DFT results

magnesium phosphide (Mg3P2) in P-3m1 by DFT-r2SCAN → bulk modulus 66 GPa
Ba2In2Sn2P in C2/m by DFT-r2SCAN → bulk modulus 31 GPa
Ca2PdAl3 in R-3m by DFT-r2SCAN → bulk modulus 73 GPa
ordered Ba0.5Sr0.5AgP in P-3m1 by r²SCAN+rVV10 → bulk modulus 62 GPa
Ag3BiCd2O6 in C2/m by DFT-r2SCAN → bulk modulus 103 GPa
Ba3SnNb2O9 in P-3m1 by DFT-r2SCAN → bulk modulus 104 GPa
IrPtSi in F-43m by DFT-r2SCAN → bulk modulus 260 GPa
FeNi2Rh5 in I4/mmm by DFT-r2SCAN → bulk modulus 237 GPa
Li2Fe(SO4)2 in P21/c by r²SCAN+U → bulk modulus 49 GPa
Ca2Ag3In2 in C2/m by DFT-r2SCAN → bulk modulus 52 GPa
La4P3Te in P63/mmc by r²SCAN+rVV10 → bulk modulus 73 GPa
RbV2Br6 in C2/m by r²SCAN+U+rVV10 → bulk modulus 19 GPa
HfNiRhAu in Pmmm by DFT-r2SCAN → bulk modulus 206 GPa
HoPdZn in P-62m by DFT-r2SCAN → bulk modulus 100 GPa
Ta2Nb5W in I4/mmm by DFT-r2SCAN → bulk modulus 197 GPa
Ba3IrC4 in C2/m by DFT-r2SCAN → bulk modulus 48 GPa